First-principles data

DFT-LDA run on Hf1 O4 Zr1(010) slab in Pc, 10.0 Å thick finished: E_vac − E_CBM = 3.91 eV
GGA-PBEsol run on Bi2 S2 Se1, nanosheet (remark: doubtful) finished: E_vac − E_CBM = 5.05 eV
GGA-PBE run on In3 N6 Sc2 Y1(100) slab in C2/m, 13.9 Å thick finished: E_vac − E_CBM = 2.98 eV
GGA-PBEsol run on SbVTe4 in Pmn21, (100) surface, 3.6 Å film finished: E_vac − E_CBM = 4.41 eV